According to PBE, Ni substituting for Pt in Mo6IrPt (Pm-3) (1 in 4) (remark: doubtful: the average over energy may be far from the value at the Fermi level itself, and can even change the other way) has a density of states within about 0.4 eV of the Fermi level of 1.097 states/eV per atom.